Computed values

## amorphous Ga-Zn oxide (Ga:Zn = 2:1), O atom (neighbours Ga at 1.89 Å (which has 4 O), Ga at 1.91 Å (5 O), Ga at 1.98 Å (5 O), Zn at 2.12 Å (4 O); 3.74 Å from the defect) at an O vacancy (charge +2; the missing O was bonded to 2 Ga and 1 Zn; nearest metals Zn at 2.2 Å, Ga at 2.9 Å, Ga at 3.4 Å, Ga at 3.4 Å and Zn at 3.4 Å)
LAK with a full core hole on r2SCAN geometries results
remark: such values missed their lab check; a learned potential made the glass; includes a lasting rearrangement of the glass
O K-edge absorption onset shift relative to the same atom without the defect: -0.54 eV
O K-edge XAS spectral centroid relative to that of the same atom in the absence of the defect: 0.62 eV

## non-crystalline In–Ga–Zn oxide with [In]:[Ga]:[Zn] = 2:3:1, O atom (neighbours Zn at 1.91 Å (which has 4 O), In at 2.09 Å (5 O), In at 2.11 Å (5 O); 2.46 Å from the defect) at an O vacancy (charge 0; the missing O was bonded to 2 In and 1 Ga; nearest metals Ga at 1.5 Å, In at 1.7 Å, In at 2.5 Å, Ga at 2.8 Å and Zn at 3.1 Å)
LAK with a full core hole on r2SCAN geometries results
remark: such values missed their lab check; a learned potential made the glass
O K-edge absorption onset shift relative to the same atom without the defect: 0.09 eV
O K-edge XAS spectral centroid relative to that of the same atom in the absence of the defect: -0.19 eV

## In2O3 (amorphous), O atom (of a hydroxyl; neighbours In at 2.22 Å (which has 6 O), In at 2.25 Å (6 O), In at 2.27 Å (6 O); H at 0.985 Å; 0.98 Å from the defect) at interstitial H (charge +1; as a hydroxyl; nearest metals In at 2.4 Å, In at 2.7 Å, In at 2.8 Å, In at 2.9 Å and In at 3.7 Å)
r2SCAN with a full core hole results
remark: such values missed their lab check; a learned potential made the glass
O K-edge absorption onset shift relative to the same atom without the defect: 2.18 eV
O K-edge XAS spectral centroid relative to that of the same atom in the absence of the defect: 0.87 eV

## non-crystalline In–Ga–Zn oxide with [In]:[Ga]:[Zn] = 3:2:1, O atom (of a hydroxyl; neighbours Ga at 1.99 Å (which has 5 O), In at 2.25 Å (6 O), In at 2.28 Å (6 O); H at 1.008 Å; 1.01 Å from the defect) at interstitial H (charge +1; as a hydroxyl; nearest metals In at 2.6 Å, In at 2.6 Å, Ga at 2.6 Å, Ga at 2.7 Å and In at 3.0 Å)
r2SCAN with half a core hole results
remark: such values missed their lab check; a learned potential made the glass
O K-edge absorption onset shift relative to the same atom without the defect: 1.91 eV
O K-edge XAS spectral centroid relative to that of the same atom in the absence of the defect: 1.32 eV

## amorphous InGaZnO4 (cooled at 3 K/ps), O atom (neighbours Ga at 1.81 Å (which has 4 O), Zn at 1.94 Å (5 O), Zn at 1.99 Å (3 O); 2.85 Å from the defect) at an O vacancy (charge 0; the missing O was bonded to 1 In, 1 Ga and 1 Zn; nearest metals In at 1.7 Å, Zn at 2.0 Å, Ga at 2.1 Å, Zn at 2.8 Å and Ga at 3.1 Å)
LAK with a full core hole on r2SCAN geometries results
remark: such values missed their lab check; a learned potential made the glass; it may ionize in a larger cell
O K-edge absorption onset shift relative to the same atom without the defect: -0.41 eV
O K-edge XAS spectral centroid relative to that of the same atom in the absence of the defect: 0.17 eV

## Ga-Zn-O in the amorphous phase (Ga:Zn at. ratio 1:1), O atom (neighbours Ga at 1.87 Å (which has 4 O), Ga at 1.93 Å (3 O), Zn at 2.10 Å (4 O); 2.94 Å from the defect) at an O vacancy (charge 0; the missing O was bonded to 2 Ga and 1 Zn; nearest metals Ga at 1.2 Å, Ga at 1.6 Å, Zn at 2.1 Å, Zn at 2.8 Å and Ga at 3.2 Å)
LAK with a full core hole on r2SCAN geometries results
remark: such values missed their lab check; a learned potential made the glass
O K-edge absorption onset shift relative to the same atom without the defect: -0.47 eV
O K-edge XAS spectral centroid relative to that of the same atom in the absence of the defect: 0.13 eV

## In-Ga-O in the amorphous phase (In:Ga at. ratio 1:5), O atom (neighbours Ga at 1.84 Å (which has 4 O), Ga at 1.93 Å (6 O), Ga at 1.93 Å (5 O); 3.26 Å from the defect) at an O vacancy (charge 0; the missing O was bonded to 1 In and 3 Ga; nearest metals Ga at 1.3 Å, In at 2.2 Å, Ga at 2.4 Å, Ga at 3.0 Å and In at 3.5 Å)
r2SCAN with half a core hole results
remark: such values missed their lab check; a learned potential made the glass
O K-edge absorption onset shift relative to the same atom without the defect: -0.33 eV
O K-edge XAS spectral centroid relative to that of the same atom in the absence of the defect: 0.45 eV

## In-Zn-O in the amorphous phase (In:Zn at. ratio 5:1), O atom (neighbours In at 2.10 Å (which has 5 O), In at 2.11 Å (5 O), In at 2.14 Å (5 O); 1.68 Å from the defect) at an O vacancy (charge +2; the missing O was bonded to 3 In and 1 Zn; nearest metals In at 2.2 Å, In at 2.3 Å, Zn at 2.7 Å, In at 2.7 Å and In at 3.4 Å)
LAK with a full core hole on r2SCAN geometries results
remark: such values missed their lab check; a learned potential made the glass
O K-edge absorption onset shift relative to the same atom without the defect: 0.09 eV
O K-edge XAS spectral centroid relative to that of the same atom in the absence of the defect: 0.02 eV

## In-Zn-O in the amorphous phase (In:Zn at. ratio 1:5), O atom (of a hydroxyl; neighbours Zn at 2.04 Å (which has 4 O), Zn at 2.06 Å (4 O), In at 2.47 Å (6 O); H at 0.989 Å; 0.99 Å from the defect) at interstitial H (charge +1; as a hydroxyl; nearest metals Zn at 2.4 Å, Zn at 2.4 Å, Zn at 2.5 Å, In at 2.7 Å and Zn at 2.7 Å)
LAK with a full core hole on r2SCAN geometries results
remark: such values missed their lab check; a learned potential made the glass
O K-edge absorption onset shift relative to the same atom without the defect: 1.84 eV
O K-edge XAS spectral centroid relative to that of the same atom in the absence of the defect: 1.16 eV

## In-Ga-O in the amorphous phase (In:Ga at. ratio 1:2), O atom (neighbours Ga at 1.85 Å (which has 4 O), Ga at 1.86 Å (4 O), Ga at 1.96 Å (5 O); 3.0 Å from the defect) at an O vacancy (charge +2; the missing O was bonded to 3 Ga; nearest metals Ga at 2.2 Å, Ga at 2.6 Å, Ga at 2.6 Å, Ga at 3.1 Å and Ga at 3.2 Å)
r2SCAN with a full core hole results
remark: such values missed their lab check; a learned potential made the glass; includes a lasting rearrangement of the glass
O K-edge absorption onset shift relative to the same atom without the defect: -0.31 eV
O K-edge XAS spectral centroid relative to that of the same atom in the absence of the defect: 0.04 eV

## amorphous In-Ga oxide (In:Ga = 2:1), O atom (neighbours In at 2.05 Å (which has 5 O), In at 2.06 Å (5 O), In at 2.16 Å (6 O); 2.6 Å from the defect) at an O vacancy (charge +2; the missing O was bonded to 4 In; nearest metals In at 2.3 Å, In at 2.4 Å, In at 2.5 Å, In at 2.8 Å and In at 3.0 Å)
LAK with a full core hole on r2SCAN geometries results
remark: such values missed their lab check; a learned potential made the glass
O K-edge absorption onset shift relative to the same atom without the defect: -0.24 eV
O K-edge XAS spectral centroid relative to that of the same atom in the absence of the defect: 0.01 eV

## Ga-Zn-O in the amorphous phase (Ga:Zn at. ratio 1:5), O atom (of those within 4 Å) whose 1s level changes most at an O vacancy (charge 0)
r2SCAN with half a core hole results
remark: such values missed their lab check; a learned potential made the glass; some sites include a lasting rearrangement of the glass
maximum signed shift among 28 sites of the O K-edge NEXAFS onset from that of the same atom in the defect-free cell: -0.13 eV
O K-edge onset shift std. dev. (1σ, 28 sites): 0.20 eV
mean shift of the O K-edge absorption onset for the 8 sites coordinated by 1 Ga and 2 Zn, relative to the same atom in the defect-free structure: -0.42 eV
mean shift of the O K-edge absorption onset for the 6 sites coordinated by 1 Ga and 3 Zn, relative to the same atom in the defect-free structure: -0.45 eV
O K-edge XAS onset shift versus the same atom in the defect-free cell, averaged over 3 sites with 3 Zn neighbours: -0.30 eV
O K-edge XAS onset shift versus the same atom in the defect-free cell, averaged over 9 sites with 4 Zn neighbours: -0.31 eV

## In-Zn-O in the amorphous phase (In:Zn at. ratio 2:1), O atom (of a hydroxyl; neighbours Zn at 2.00 Å (which has 4 O), In at 2.18 Å (6 O), In at 2.26 Å (6 O); H at 1.011 Å; 1.01 Å from the defect) at interstitial H (charge +1; as a hydroxyl; nearest metals Zn at 2.3 Å, In at 2.6 Å, In at 2.7 Å, In at 2.8 Å and In at 2.8 Å)
LAK with a full core hole on r2SCAN geometries results
remark: such values missed their lab check; a learned potential made the glass
O K-edge absorption onset shift relative to the same atom without the defect: 1.94 eV
O K-edge XAS spectral centroid relative to that of the same atom in the absence of the defect: 1.65 eV

## non-crystalline In–Ga–Zn oxide with [In]:[Ga]:[Zn] = 3:1:1, O atom (of a hydroxyl; neighbours In at 2.21 Å (which has 6 O), In at 2.23 Å (6 O), In at 2.29 Å (6 O); H at 0.972 Å; 0.97 Å from the defect) at interstitial H (charge +1; as a hydroxyl; nearest metals In at 2.6 Å, In at 2.6 Å, In at 2.6 Å, Ga at 2.7 Å and In at 2.8 Å)
r2SCAN with half a core hole results
remark: such values missed their lab check; a learned potential made the glass; includes a lasting rearrangement of the glass
O K-edge absorption onset shift relative to the same atom without the defect: 2.09 eV
O K-edge XAS spectral centroid relative to that of the same atom in the absence of the defect: 1.12 eV

## non-crystalline In–Ga–Zn oxide with [In]:[Ga]:[Zn] = 5:1:3, O atom (neighbours Zn at 2.02 Å (which has 4 O), In at 2.04 Å (4 O), Zn at 2.13 Å (4 O), In at 2.23 Å (6 O); 2.51 Å from the defect) at an O vacancy (charge +2; the missing O was bonded to 2 In and 2 Zn; nearest metals In at 2.1 Å, Zn at 2.2 Å, In at 2.6 Å, Zn at 2.8 Å and In at 3.4 Å)
r2SCAN with half a core hole results
remark: such values missed their lab check; a learned potential made the glass
O K-edge absorption onset shift relative to the same atom without the defect: -0.82 eV
O K-edge XAS spectral centroid relative to that of the same atom in the absence of the defect: -0.47 eV